First-principles data

Formula	System	Method	Remark	Result
reaction Ir(EtCp)(cod)* → Ir(cyclo[C(CHCH3)CHCHCHCH])(cod)* + H* on Ir(211) precovered with 7.7 NH per nm²	1.82 nm² cell, cod: 1,5-cyclooctadiene	RPBE//rev-vdW-DF2	an adsorbed state may be short-lived; the reactant is unbound in this method, so this means little	energy barrier for the surface reaction from the adsorbed initial state 1.61 eV
H2O* → OH* + H*, Ru(0001), 1.9 chd nm⁻² precoverage	1.59 nm² cell, chd: 1,3-cyclohexadiene	optB88-vdW//rev-vdW-DF2	the same calculation in rev-vdW-DF2 missed its lab check on clean surfaces' barriers	energy barrier for the surface reaction from the adsorbed initial state 0.63 eV; reverse reaction barrier with respect to separately adsorbed products 1.22 eV
dissociation of adsorbed RhCl2 into adsorbed RhCl and Cl on Rh(100)	-	RPBE//rev-vdW-DF2	-	energy barrier for the surface reaction from the adsorbed initial state 0.06 eV
dissociation step *HCOOH → *HCO + *OH on I/Mo(110) with 5.3 I atoms per nm² already on the surface	surface cell area 1.12 nm²	rev-vdW-DF2	this method missed its lab check on clean surfaces' barriers; the layer rearranges into a higher form than its reference, and a lower one may exist	energy barrier for the surface reaction from the adsorbed initial state 0.27 eV; reverse reaction barrier with respect to separately adsorbed products 1.51 eV; ΔEa,app (covered − clean), with gas-phase reference states 0.87 eV
dissociation of adsorbed NO into adsorbed N and O on Al/Ru-terminated RuAl(110)	-	optB88-vdW//rev-vdW-DF2	the same calculation in rev-vdW-DF2 missed its lab check	energy barrier for the surface reaction from the adsorbed initial state 0.19 eV